[hybrid DFT (HSE06)] SnTe2 (space group P-3m1): density of states within about 0.2 eV of the Fermi energy = 0.455 states/eV per atom, mean Fermi speed = 9.698 10⁵ m/s
[DFT (r2SCAN)] Fe5NbV4 (space group P4/mmm, no. 123) (remark: doubtful): density of states within about 0.2 eV of the Fermi energy = 0.809 states/eV per atom, spin polarization ratio near the Fermi energy = 22.33 %, Hill-averaged shear modulus GH = 82.26 GPa, VRH-averaged elastic modulus E = 201.6 GPa, elastic stiffness constant C11 = 229.7 GPa, elastic stiffness constant C12 = 60.12 GPa
[DFT (r2SCAN)] (010)-oriented Ag3Au2 surface (space group Immm, no. 71), 6.1 Å thick: density of states within about 0.2 eV of the Fermi energy = 0.292 states/eV per atom
[hybrid DFT (HSE06)] (010)-oriented TiNiSi-type CoGeMn surface, 3.7 Å thick: density of states within about 0.2 eV of the Fermi energy = 0.245 states/eV per atom, spin polarization ratio near the Fermi energy = 44.72 %, highest spin moment of any atom = 4.130 μB